Simulation summary

orthorhombic Sb2Se3, Sr substitutional on Sb, on the 4c site with 6 Se neighbours at a mean 2.95 Å by r2SCAN+rVV10 => minimum Sr–Se interatomic distance in charge state +1 3.04 Å, distance of the Sr atom from the lattice site, charge +1 0.70 Å, minimum Sr–Se interatomic distance in charge state -1 3.07 Å, distance of the Sr atom from the lattice site, charge -1 0.43 Å